We ran PBEsol on La2Pb2SO3Cl2 (space group Pm) and found that its electron effective mass m* is 0.80 m_0.
When Sr2ScNbO6 (space group C2/m) is calculated with vdW-DF-cx, the electron effective mass m* is 0.69 m_0.
We ran PBEsol on Ca₄PSbBr₂ (space group P2/m) (remark: doubtful) and found that its electron effective mass m* is 0.39 m_0.
We ran PBEsol on K₂RbFrOCl₂ (space group I4mm) and found that its electron effective mass m* is 0.38 m_0.
We ran OFR2 on ZnCu₂Cl₄ (space group P4̄2m) and found that its electron effective mass m* is 0.34 m_0.
When PbTiBa₂O₆ (space group Amm2) is calculated with r2SCAN (remark: doubtful: two programs disagree under PBEsol), the electron effective mass m* is 0.46 m_0.
When Rb2SeF4Br2 (space group I4/mmm) is calculated with vdW-DF3-opt2 (remark: doubtful), the electron effective mass m* is 0.51 m_0.
We ran LDA on Al₂AgCuSe₂Te₂ (space group P1) and found that its electron effective mass m* is 0.11 m_0.
We ran rev-vdW-DF2 on RhAlF₆ (space group R3̄) (remark: doubtful) and found that its electron effective mass m* is 5.96 m_0.
When SnMgNa₂Br₆ (space group R3) is calculated with r2SCAN, the electron effective mass m* is 0.85 m_0.
When ZnHgBeTe₃ (space group Imm2) is calculated with r2SCAN, the electron effective mass m* is 0.11 m_0.
We ran GAM on Al₄GaInP₂Sb₄ (space group Cm) and found that its electron effective mass m* is 0.08 m_0.
When SrGe₂Cl₆ (space group C2/m) is calculated with SOGGA, the electron effective mass m* is 0.60 m_0.
We ran SOGGA11 on Zn₂CdBe₂Se₅ (space group R3m) and found that its electron effective mass m* is 0.15 m_0.
When ScBr₂Cl (space group P1) is calculated with r2SCAN (remark: doubtful), the electron effective mass m* is 2.70 m_0.
When Sr2As2O2TeSe2 (space group C2/m) is calculated with r2SCAN+D3(BJ) (remark: doubtful), the electron effective mass m* is 0.26 m_0.
We ran r2SCAN on PbHg₃Se₄ (space group P4̄3m) and found that its electron effective mass m* is 0.39 m_0.
We ran GAM on NaK3S2 (space group P-4m2) and found that its electron effective mass m* is 0.35 m_0.
When ScBi₃Se₃Te₃ (space group R3m) is calculated with r2SCAN+rVV10, the electron effective mass m* is 0.26 m_0.
We ran r2SCAN on PtHfSi (space group F4̄3m) and found that its electron effective mass m* is 1.06 m_0.
When K2NaIrH6 (space group Fm-3m) is calculated with LDA, the electron effective mass m* is 0.46 m_0.
We ran PBEsol on Li2AgAl3Te6 (space group P31m) and found that its electron effective mass m* is 0.30 m_0.
When GaInAg₂F₆ (space group C2/m) is calculated with HSE06, the electron effective mass m* is 0.77 m_0.
When AgLiGeO₃ (space group P2₁2₁2₁) is calculated with optPBE-vdW, the electron effective mass m* is 0.46 m_0.
We ran HISS+SOC on LiAg₂AsTeSe₃ (space group P1) and found that its electron effective mass m* is 0.20 m_0.
We ran r2SCAN+D3(BJ)-ATM on TlYK₂I₆ (space group R3) and found that its electron effective mass m* is 0.88 m_0.
When ordered Hf₀.₇₅Zr₀.₂₅O₂ (space group P2/m) is calculated with PBEsol, the electron effective mass m* is 0.88 m_0.
We ran r2SCAN on YInCO (space group R-3m) and found that its electron effective mass m* is 0.26 m_0.
When Al₂BeTeSe₃ (space group P1) is calculated with r2SCAN+rVV10, the electron effective mass m* is 0.35 m_0.
When Sn₂Ge₃Se₂TeS₂ (space group Cm) is calculated with LDA (remark: doubtful: the gap is so narrow that the bands may be inverted), the electron effective mass m* is 0.16 m_0.
We ran PBEsol on Be₂Pb₄S₃Se₃ (space group C2/m) (remark: doubtful: the gap is so narrow that the bands may be inverted) and found that its electron effective mass m* is 0.21 m_0.
We ran HSE06+D3(BJ) on Pt₂ZrHfS₆Se₂ (space group Cm) (remark: doubtful) and found that its electron effective mass m* is 0.54 m_0.